Computed values

Compound	System	Method	Remark	Result
clean Ru(0001) surface	reaction hexyne → C6H9* + H* (by C-H scission; hexyne = 3-hexyne), 1.01 nm² cell, gas at 10 Pa	transition-state theory on optB88-vdW//r2SCAN+rVV10	r2SCAN+rVV10 missed its lab check on sticking probabilities; assumes that the H is carried off	lg(r_net / s⁻¹) per site, competing pathways excluded, T = 150 °C 4.5; lg(r_net / s⁻¹) per site, competing pathways excluded, T = 250 °C 4.4; lg(r_net / s⁻¹) per site, competing pathways excluded, T = 350 °C 4.4; lg(r_net / s⁻¹) per site, competing pathways excluded, T = 450 °C 4.3
amorphous Si3N4 with 4.3 NH2 and 4.3 NH per nm²	reaction [C5H7O2]* + RuO4 → [C5H7O2]O2RuO2* at a full inhibitor layer of acetylacetone (enol) (bound by Hacac + NH2* → C5H7O2* + NH3; 3.4 per nm²), 1.16 nm² cell, gas at 10 Pa	transition-state theory on r2SCAN+rVV10	not checked against measurements; its edge-sharing tetrahedra may be unusually reactive; one patch of a glass that a learned potential made; the product can fall back, so it assumes a further step that takes 1 s; the slab has a lower form; with estimated vibrations	lg(r_net / s⁻¹) per site, competing pathways excluded, T = 150 °C 3.3; lg(r_net / s⁻¹) per site, competing pathways excluded, T = 250 °C 2.8; lg(r_net / s⁻¹) per site, competing pathways excluded, T = 350 °C 1.8
clean W(110) surface	reaction HfI4 → HfI4* (between the inhibitors) at a full inhibitor layer of pyridine (bound by pyridine → C5H4N* + ½ H2; 4.7 per nm²), less one molecule per cell,, 1.48 nm² cell, gas at 10 Pa	transition-state theory on optB88-vdW//r2SCAN+rVV10	not checked against measurements; from a constrained structure, not a true saddle; the inhibitors move aside, over an unknown barrier; the top may be a constrained point on the way into the layer; with estimated vibrations	lg(r_net / s⁻¹) per site, competing pathways excluded, T = 150 °C 1.1; lg(r_net / s⁻¹) per site, competing pathways excluded, T = 250 °C -1.9; lg(r_net / s⁻¹) per site, competing pathways excluded, T = 350 °C -3.9
bare TiN(100)	reaction [C4H9S]* + Hf(NMe2)4 → NMe2* + [C4H9S]Hf(NMe2)3 (Hf(NMe2)4 = tetrakis(dimethylamido)hafnium) at a full inhibitor layer of butanethiol (bound by BuSH → C4H9S* + ½ H2; 5.6 per nm²), 1.78 nm² cell, gas at 10 Pa	transition-state theory on r2SCAN+rVV10	not checked against measurements; from a constrained structure, not a true saddle; its electronic state is in doubt; the final products' energy is unknown; the reference layer relaxed to a lower form; with estimated vibrations	lg(r_net / s⁻¹) per site, competing pathways excluded, T = 150 °C -79.9; lg(r_net / s⁻¹) per site, competing pathways excluded, T = 250 °C -66.1; lg(r_net / s⁻¹) per site, competing pathways excluded, T = 350 °C -56.6
amorphous SiO2 with 4.1 Si-CH3 per nm²	reaction HfCp(NMe2)3 → Hf(C5H5)(NMe2)2* + NMe2* (opening one of the surface's Si-O bonds; HfCp(NMe2)3 = (cyclopentadienyl)tris(dimethylamido)hafnium), 1.45 nm² cell, gas at 10 Pa	transition-state theory on rev-vdW-DF2//r2SCAN+rVV10	this method missed its lab check on sticking probabilities; an unconfirmed saddle; may include the release of crowding strain; one patch of a glass that a learned potential made; the product can fall back, so it assumes a further step that takes 1 s; the slab may have a lower form; with estimated vibrations	lg(r_net / s⁻¹) per site, competing pathways excluded, T = 150 °C -14.7; lg(r_net / s⁻¹) per site, competing pathways excluded, T = 250 °C -15.0; lg(r_net / s⁻¹) per site, competing pathways excluded, T = 350 °C -15.1; lg(r_net / s⁻¹) per site, competing pathways excluded, T = 450 °C -15.2
OH-terminated amorphous HfO2 (6.7 OH nm⁻²)	reaction O-H* + HfI4 → O-HfI3* + HI at a full inhibitor layer of acetylacetone (enol) (bound by Hacac + OH* → C5H7O2* + H2O; 3.3 per nm²), 1.19 nm² cell, gas at 10 Pa	transition-state theory on ωB97M-V//r2SCAN+rVV10	not checked against measurements; a surface atom is drawn up, over an unknown barrier; an unconfirmed saddle; one patch of a glass that a learned potential made; with estimated vibrations	lg(r_net / s⁻¹) per site, competing pathways excluded, T = 150 °C -8.2; lg(r_net / s⁻¹) per site, competing pathways excluded, T = 250 °C -6.9; lg(r_net / s⁻¹) per site, competing pathways excluded, T = 350 °C -6.0
OH-terminated amorphous Al2O3 (7.2 OH nm⁻²)	reaction [C6H5N]H* + AlMe3 → [C6H5N]AlMe2* + CH4 (AlMe3 = trimethylaluminium) at a full inhibitor layer of aniline (bound by aniline + OH* → C6H6N* + H2O; 4.5 per nm²), 1.11 nm² cell, gas at 10 Pa	transition-state theory on rev-vdW-DF2//r2SCAN+rVV10	not checked against measurements; one patch of a glass that a learned potential made; the slab has a lower form; with estimated vibrations	lg(r_net / s⁻¹) per site, competing pathways excluded, T = 150 °C -24.8; lg(r_net / s⁻¹) per site, competing pathways excluded, T = 250 °C -20.7; lg(r_net / s⁻¹) per site, competing pathways excluded, T = 350 °C -18.0
Si(100)-(2×1) with two H per dimer, one on each dimer atom	reaction Hf(MeCp)2Me2 → Hf(MeCp)2Me* + Me* (opening one of the surface's Si-Si bonds; Hf(MeCp)2Me2 = dimethylbis(methylcyclopentadienyl)hafnium), 1.18 nm² cell, gas at 10 Pa	transition-state theory on r2SCAN+rVV10	this method missed its lab check on sticking probabilities; a lower path may exist; a structure isn't fully relaxed; crowded by its periodic images; the product can fall back, so it assumes a further step that takes 1 s; with estimated vibrations	lg(r_net / s⁻¹) per site, competing pathways excluded, T = 150 °C -17.8; lg(r_net / s⁻¹) per site, competing pathways excluded, T = 250 °C -14.8; lg(r_net / s⁻¹) per site, competing pathways excluded, T = 350 °C -13.3; lg(r_net / s⁻¹) per site, competing pathways excluded, T = 450 °C -13.4